First-principles data

According to HSE06, scandium substituting for hafnium in vacancy-ordered double perovskite Rb2HfCl6 (1 out of 4) (remark: doubtful) has a net magnetic moment of the simulation cell (spin only) of 1 μ_B.
According to GGA-PBEsol, fluorine substituting for oxygen in BNbO4 in F-43m, #216 (1 out of 16) has a net magnetic moment of the simulation cell (spin only) of 1 μ_B and a largest on-site spin moment of 0.135 μ_B.